Calculated properties

compound; space group; functional; calculated energy gap [eV]
trigonal LaScNi2Ga2; #164; DFT-LDA; 0.0